Computed values

Calculations on trigonal Nb$_4$BCS$_2$ in P$\bar{3}$m1, #164 with SevenNet-0 (machine-learned potential) yield an energy of formation of -0.9 eV per atom.

Calculations on orthorhombic CdZnSn$_2$Sb$_4$ in Aem2, #39 with MACE-MPA-0 (machine-learned potential) yield an energy of formation of 0.0 eV per atom.

Calculations on rhombohedral InGa$_2$AlO$_6$ in R3, #146 (R3 order with 23% unlike pairs) with PBE (remark: doubtful: it includes the strain energy of another functional's geometry) yield an energy of formation of -2.0 eV per atom.

With PBE+D3(BJ), we obtain for orthorhombic ZnCdSn$_2$O$_4$ in Amm2, #38 (remark: doubtful: it includes the strain energy of another functional's geometry) an energy of formation of -1.1 eV per atom.

Calculations on monoclinic TiNi$_3$GeSi$_3$ in Pm, #6 with MACE-MPA-0 (machine-learned potential) yield an energy of formation of -0.4 eV per atom.

Calculations on monoclinic TaNb$_3$C$_4$ in C2/m, #12 with MACE-MPA-0 (machine-learned potential) yield an energy of formation of -0.6 eV per atom.

With PBE, we obtain for cubic Rb$_2$AuGaF$_6$ in Fm$\bar{3}$m, #225 (remark: doubtful: it includes the strain energy of another functional's geometry) an energy of formation of -2.2 eV per atom.

Calculations on an ultrathin sheet of MoSeTe with rVV10 (remark: doubtful: it includes the strain energy of another functional's geometry) yield an energy of formation of -0.1 eV per atom.

Calculations on cubic LiMgPdAu in F$\bar{4}$3m, #216 with PBEsol yield an energy of formation of -0.5 eV per atom.

With PET-OMAD-S (machine-learned potential), we obtain for epsilon-Fe2N-type tungsten hemicarbide an energy of formation of -0.1 eV per atom. Experimentally, W2C (P-3m1) has a formation enthalpy of -26.4 kJ/mol (298 K).

Calculations on rhombohedral MgCdZn$_3$O$_5$ in R3m, #160 with PBEsol (remark: doubtful: it includes the strain energy of another functional's geometry) yield an energy of formation of -1.6 eV per atom.

Calculations on rhombohedral PbZnSSe in R3m, #160 with MACE-MPA-0 (machine-learned potential) yield an energy of formation of -0.5 eV per atom.

With PBEsol, we obtain for cubic TiMoCo$_4$ in F$\bar{4}$3m, #216 an energy of formation of -0.1 eV per atom.

With PET-OMat-S (machine-learned potential), we obtain for cubic Ba$_2$GaSbS$_6$ in Fm$\bar{3}$m, #225 an energy of formation of -0.9 eV per atom.

Calculations on Si3As4 in P63/m with PBE yield an energy of formation of 0.2 eV per atom.

With PBE, we obtain for tetragonal NaInS$_2$ in I$\bar{4}$2d, #122 (remark: doubtful: it includes the strain energy of another functional's geometry) an energy of formation of -0.9 eV per atom.